Simulation summary

According to PET-OMAD-S (machine-learned potential), Ti2SiO6 in C2 has an enthalpy of mixing ΔH_mix from the P3221 end members SiO2 and TiO2 of 4.939 meV/atom.